{"formula": "Re_3 cluster on the clean wurtzite ZnO(101̄0) surface", "xc": "r²SCAN+rVV10", "remark": "this method missed its lab check; reactions weren't searched for, so a lower one may exist", "energy difference E(surface bonds broken) − E(lowest intact form) [eV]": -2.87}